Simulation summary

When BI2(ads) on B-precovered Mo(110) with an B areal density of 23.2 × 10^14 cm⁻² (1.12 nm² of surface per periodic cell) is calculated with RPBE//rev-vdW-DF2 (remark: the same calculation in rev-vdW-DF2 missed its lab check on clean surfaces), the formation energy relative to HI(g), BH3(g) and H2(g) is -1.78 eV.
We ran HISS on nitrogen substituting for oxygen in amorphous InGaZnO4 (O site with Zn–O = 1.91 Å and In–O = 2.09, 2.18, 2.27 Å before defect formation, E_F = E_CBM, chemical potentials from ½N2 and ½O2) (remark: a learned potential made the glass; not checked against measurements, and a related check on crystals missed; one site in one model) and found that its E_form, charge state +1 is 7.32 eV and its E_form, charge state -1 is 3.42 eV.
We ran r²SCAN+rVV10//rev-vdW-DF2 on Ru(cyclo[CCHCHCHCH]) adsorbed on Ru(0001) precovered with 3.9 O per nm² (1.02 nm² cell) (remark: the same calculation in rev-vdW-DF2 missed its lab check on clean surfaces) and found that its ΔE_f (vs. Ru(s), CH4(g), H2(g)) is 7.11 eV and its adsorption energy difference from the bare surface (positive if weaker) is 1.20 eV.